Computed values

C(100)-(2×1):F diamond, singly F-terminated dimer atoms, etch step (*C)2(*CF)CF + F(g) → (*C)(*CF)CF2 + *C• (F• breaking the C-C back bond), 1.01 nm² supercell; r2SCAN+rVV10 (remark: this method missed its lab check on barriers; semilocal DFT tends to lower or remove radicals' barriers); activation barrier relative to the adsorbed state 2.67 eV; TS energy relative to separated reactants 2.58 eV; reverse activation energy 1.09 eV